Calculated properties

aluminum niobate (Cmmm) was studied in MACE-MPA-0 (machine-learned potential), where its compression modulus equals 198 GPa.
Within HSE12s, the magnesium tantalum nitride Mg3TaN3 (Cmcm) is found to have a computed band gap of 0.2 eV.
Cd4Se3S (P-43m) was studied in PET-OMAD-S+D3(BJ) (machine-learned potential), where its mixing enthalpy with respect to F-43m CdS and F-43m CdSe equals 3.362 meV per atom.
Within DFT-PBEsol, SnGe2SiS8 (P-4) is found to have a formation energy of -0.4 eV/atom.
Within DFT (LDA), intermetallic ZrTaRu (I4mm) is found to have an electronic density of states near the Fermi level (within about 0.2 eV) of 0.423 states/eV per atom and an average v_F of 5.425 10⁵ m/s.
Within DFT-PBEsol, Sr3Sc2Au2O5Se2 (I4/mmm) is found to have a harmonic average of the effective mass of holes over crystal directions of 0.585 mₑ.
MnV2S6 (C2/m) was studied in MVS, where its computed band gap equals 0.0 eV.
Within HSEsol, intermetallic ZnCo2In (P4/mmm) is found to have a V/N of 13 Å³/atom.